DFT results

polar orthorhombic (Pca21) ZrO2 with Y on 12.5% of the cation sites and compensating vacancies on 3.12% of the O sites, with the dopants filling adjacent cation planes in turn, normal to the polar phase's b axis, stress-free, Zr28Y4O62 cell / DFT-r2SCAN (remark: the polar phase is strongly distorted) / a-axis length 5.268 Å / b lattice parameter 5.134 Å / c-axis lattice constant 5.137 Å
hydroxylated α-Al₂O₃(0001) surface (15.3 bridging OH nm⁻²), reaction O-AlEt2* + H2O → O-AlEt(OH)* + C2H6 (co-reactant's ligand exchange; following O-H* + AlEt3 → O-AlEt2* + C2H6; the grafted Al is bonded to one O and one OH of the surface), slab model with a 1.37 nm² lateral cell / transition-state theory on HSE06-D3(BJ)//r2SCAN+rVV10 (remark: r2SCAN+rVV10 missed its lab check on barriers) / decadic logarithm of the rate per available site in 1/s, from the gas phase over the barrier, at 1 Torr and 100 °C 0.8 / decadic logarithm of the rate per available site in 1/s, from the gas phase over the barrier, at 1 Torr and 200 °C 1.0 / decadic logarithm of the rate per available site in 1/s, from the gas phase over the barrier, at 1 Torr and 300 °C 1.2 / decadic logarithm of the rate per available site in 1/s, from the gas phase over the barrier, at 1 Torr and 400 °C 1.4 / log₁₀ of the first-order rate constant for reaction from the adsorbed state, in s⁻¹, at 100 °C 3.0 / log₁₀ of the first-order rate constant for reaction from the adsorbed state, in s⁻¹, at 200 °C 5.0